First-principles data

compound & symmetry & theory & result \\
\hline
magnesium silicide & P4/nmm & r2SCAN meta-GGA & electric field gradient V_zz at Si -1.16 ×10²¹ V/m²; asymmetry parameter η of the Si EFG tensor 0.00 \\
InSr4O5 & I4 & r2SCAN meta-GGA & electric field gradient V_zz at Sr 2.09 ×10²¹ V/m²; asymmetry parameter η of the Sr EFG tensor 0.69; absolute value of the nuclear quadrupole coupling constant of strontium 15.4 MHz; maximum strontium nuclear quadrupole resonance (NQR) frequency 2.46 MHz; electric field gradient V_zz at In -10.2 ×10²¹ V/m²; asymmetry parameter η of the In EFG tensor 0.00 \\